Simulation summary

WMoSTe3 (space group Cm, #8), Ta_{W} center, on 1 of 4 sublattice sites | r2SCAN+rVV10 | lattice constant a 6.927 Å | lattice constant b 27.86 Å | lattice constant c 3.458 Å | mean distance from the doped site to its 6 nearest neighbours 2.757 Å | change in volume per atom 0.864 %